{"compound": "MgRhAuZn", "space_group": "F-43m", "method": "DFT (r2SCAN)", "⟨q_Bader⟩(Mg) [e]": 1.62, "⟨q_Bader⟩(Rh) [e]": -0.89, "⟨q_Bader⟩(Au) [e]": -1.16, "⟨q_Bader⟩(Zn) [e]": 0.43}
{"compound": "MnSb₃", "space_group": "Pnma", "method": "DFT (r2SCAN)", "net spin moment [Bohr magnetons per atom]": 0.92}
{"compound": "Y₁₁Mg₉Ni₄", "space_group": "Cmmm", "method": "DFT (r2SCAN)", "mean Bader atomic volume of yttrium [Å3]": 21.2, "mean Bader atomic volume of magnesium [Å3]": 23.0, "mean Bader atomic volume of nickel [Å3]": 33.9}
{"compound": "AgMn₂S₄", "space_group": "P2/m", "method": "DFT (r2SCAN)", "spontaneous magnetization [T]": 0.61, "degree of spin polarisation at the Fermi energy [%]": 100}